Computed values

PBEsol predicts that K2Na2TiTe4 (space group C222, no. 21) (-2% biaxial strain in the (100) plane) has an E_strained − E_unstrained of 1.458 meV per atom and a mean in-plane normal stress in the tension-positive convention of -0.315 GPa.
r2SCAN predicts that Ga2Sb (space group P63/mmc) (+2.4% uniaxial strain along [0001], other dimensions held) (remark: doubtful) has an E_strained − E_unstrained of 2.943 meV per atom.